Computed values

Formula, Space group, Theory, Strongest infrared line [cm-1], Strongest infrared line's intensity [km/mol], Total infrared intensity [km/mol], Highest polar longitudinal frequency [cm-1]
NiAl2O4, Imma, r2SCAN+U and HSE06, 439, 876, 4897, 870